compound	symmetry	system	theory	D(E) averaged from about 0.2 eV below to about 0.2 eV above EF [states/eV per atom]
CdLiO2 (11-20) surface	#166	4.8 Å film	vdW-DF-C09	0.829